Calculated properties

HfTiSe$_2$Te$_2$ in P2/m, #10, -2% uniaxial strain along [010]; r2SCAN+D3(BJ); atomic volume 26 Å^3/atom
NiAs-type NbS, -3% biaxial strain in the (10-10) plane; MACE-MPA-0 (machine-learned potential); lowest ω$_{opt}$(Γ) (< 0 if imaginary) 150.2 cm^-1
CaRu$_2$GeAs in I4mm, #107; r2SCAN+SOC; DOS within ~0.2 eV of E$_F$ 0.515 states/eV per atom
Mn$_2$CoAl in F-43m, #216, +3% biaxial strain in the (110) plane, other dimensions held; r2SCAN+rVV10 (remark: doubtful: the run may have ended in a false, metastable or unconverged electronic or spin state); highest spin magnetic moment among all atomic sites 3.704 Bohr magnetons